Calculated properties

* H-terminated Si(001)-(2×1) except at the reaction site, reaction SiCl3* + H* → SiCl2* + HCl(g) (elimination from an adsorbed fragment; the group's Cl leaves with the other site's H, and its Si atom bonds to that site) at neighbouring atoms of two dimers in one row (Ge-SiCl3 and Ge-H), 2.36 nm² simulation cell: r2SCAN+rVV10 TS distance between the Cl and H atoms that become bonded 1.43 Å, TS distance between the Si and Ge atoms that become bonded 3.11 Å, R(Si-Cl) in the transition-state geometry, bond broken 2.66 Å, R(Ge-H) in the transition-state geometry, bond broken 2.02 Å, νi(TS), lower bound 401 cm-1